First-principles data

| Crystal | Space group | System | Method | Remark | Result |
|---|---|---|---|---|---|
| SrCaMgAsSb | Cmc2_1 | (110) facet, 8.7 Å thin film | hybrid DFT (HSE06) | - | calculated smallest direct gap 1.255 eV |
| RhCo3 | P4/mmm | (110) facet, 7.2 Å thin film | DFT (LDA) | - | calculated band gap 0.00 eV |
| ordered InP0.375As0.625 | R3m | neutral oxygen at an interstitial site, supercell size: 48 atoms, reference: pure elements | mBEEF | doubtful: it includes the strain energy of another functional's geometry | defect formation energy -1.78 eV |
| InSb3S2Te4 | P1 | neutral Sb vacancy (site 2 of 3), 30-atom cell, from the pure elements | PET-MAD-S 1.6+D3(BJ) (machine-learned potential) | - | defect formation energy 1.36 eV |
| Ti4Co3NiSi4 | Pm | - | OFR2 | doubtful: it includes the strain energy of another functional's geometry | energy of mixing from TiCoSi and TiNiSi in the Pnma structure 6.028 meV/atom |
| TiV6Mo5 | - | (010)-cut slab, thickness ≈ 13 Å, indexed as {110} in the underlying cubic cell, Mn substituted for the outermost V | DFT-PBEsol | doubtful | largest spin moment on one atom 0.495 μB |
| PdAu3Cu3Sn5 | Cm | neutral Sn vacancy (site 1 of 5), 36-atom cell, from the pure elements | r2SCAN+SOC | doubtful: it includes the strain energy of another functional's geometry | defect formation energy 1.42 eV |
| GaAl2AsSb2 | P3m1 | sulfur replacing arsenic (next to 4 Al), 1 of 8 replaced | DFT (r2SCAN) | - | lattice constant a 4.249 Å; lattice constant c 20.84 Å; mean distance from the doped site to its 4 nearest neighbours 2.567 Å; change in volume per atom 0.120 % |
| NiAgCu4Al2 | R3m | neutral aluminum-on-nickel antisite, supercell size: 32 atoms, reference: pure elements | hybrid DFT (HSE06) | doubtful: it includes the strain energy of another functional's geometry | defect formation energy 0.43 eV |
| Co4PdNi | Amm2 | (110) facet, 6.4 Å thin film | DFT (r2SCAN) | - | work function 4.58 eV |
| K2AgVS4 | Fddd | (010) facet, 6.4 Å thin film | DFT (r2SCAN) | - | ionization potential 4.91 eV |
| Cu2FeSiS4 | Pmn2_1 | germanium replacing silicon, 1 of 4 replaced | r2SCAN+rVV10 | - | net spin moment of the cell 16 μB; largest spin moment on one atom 3.304 μB |
| NbPd4 | I4/m | - | SevenNet-l3i5 (machine-learned potential) | - | bulk modulus 200 GPa |
| Sc6Se5S | C2/m | (010) surface, 11.4 Å film | r2SCAN-L | - | work function 2.99 eV |
| MgTiTa2O8 | C2 | neutral tantalum vacancy (8-fold site), supercell size: 48 atoms | mTASK | - | calculated widest gap near the Fermi level 2.271 eV; calculated gap between filled and empty levels 0.822 eV |
| ordered Cd0.125Zn0.875S | Pm | aluminum replacing zinc (site 4 of 7), 1 of 14 replaced | optB88-vdW | doubtful: it includes the strain energy of another functional's geometry | substitution energy 0.74 eV |
| Ti3SiC | Pnma | (001) facet, 5.9 Å thin film | hybrid DFT (HSE06) | - | calculated band gap 0.00 eV |
| Ga6P5Sb | Cm | cadmium replacing gallium (site 1 of 4), 1 of 18 replaced | hybrid DFT (HSE06) | - | substitution energy 1.41 eV |
| ordered Ta0.5Nb2.5S4 | Pm | - | DFT (r2SCAN) | - | density 5.515 g/cm³; mean distance to the nearest neighbour 2.476 Å; lattice constant a 9.613 Å; lattice constant b 3.384 Å; lattice constant c 9.632 Å; β of the conventional cell 119.9 ° |
| Ti8C4N3O | R-3m | - | DFT (LDA) | - | density of states within about 0.4 eV of the Fermi level 0.343 states/eV per atom |
| L12 Ni3In | - | (311) facet, 4.4 Å thin film | hybrid DFT (HSE06) | doubtful: it includes the strain energy of another functional's geometry | surface energy 1.30 J/m² |
| BaSc4Al5 | P4/mmm | (110) facet, 9.8 Å thin film | rev-vdW-DF2 | - | density of states within about 0.2 eV of the Fermi level 0.712 states/eV per atom |
| CaSn2O4 | Imma | antimony replacing tin (6-fold site), 1 of 8 replaced | hybrid DFT (HSE06) | - | calculated widest gap near the Fermi level 1.791 eV; calculated gap between filled and empty levels 0.000 eV |
| ordered Cd0.1Hg0.3Zn0.6S | Pm | - | Stillinger-Weber (force field) | - | volume 21.8 Å³ per atom |